DFT results

Calculations on CdZn2HgSe3Te [Cm] with MS-B86bl (remark: doubtful: it includes the strain energy of another functional's geometry) yield an enthalpy of mixing ΔH_mix from the Cm end members CdZn3Se3Te and CdHg3Se3Te of 4.332 meV per atom.